Calculated properties

[r2SCAN+rVV10] Hf₀.₅Zr₀.₅O₂ in the tetragonal P42/nmc structure with Sr replacing 3.12% of the cations, charge-balanced by vacancies on 1.56% of the O sites, clamped to the polar phase's (001) plane at -1% biaxial strain, in its own lowest orientation, one quasi-random Zr16Hf15SrO63 cell: mean Bader charge of Zr = 2.69 e